First-principles data

[r2SCAN] monoclinic HfO2 (space group P21/c), Ba–Li defect pair (Ba(Hf)–Li(i)), net charge -1 e (remark: such values missed their lab check, which had only other elements): Hf 4f XPS binding energy shift from the pristine host (initial-state approximation, one atom 2.6 Å away from the defect center) = -0.40 eV, Hf 4f XPS binding energy shift from the pristine host (initial-state approximation, one atom 2.8 Å away from the defect center) = -0.19 eV, Hf 4f XPS binding energy shift from the pristine host (initial-state approximation, one atom 4.5 Å away from the defect center) = -0.15 eV